Computed values

| formula | space group | functional | result |
|---|---|---|---|
| AgLaMgSiGe | C222_1 | OFR2 | formation energy -0.53 eV per atom |
| Ag2MgSbS4 | I-42m | vdW-DF3-opt1 | volume 24.1 Å³ per atom |